- triclinic BeCdGeS3O (P1): r²SCAN+D3(BJ) (remark: doubtful: it includes the strain energy of another functional's geometry) BeCdGeO4–BeCdGeS4 mixing energy (I-4 endmembers as reference) 40.00 meV atom⁻¹